Computed values

r2SCAN run on rhombohedral Ag4Mg2SrZn (space group R-3m) finished: spectral width of the hyperbolic regime = 0.00 eV, average imaginary part of the interband relative permittivity (800–2500 nm) = 32
r2SCAN run on hexagonal In3PdRhTi3 (space group P-6) finished: spectral width of the hyperbolic regime = 0.00 eV, average imaginary part of the interband relative permittivity (800–2500 nm) = 44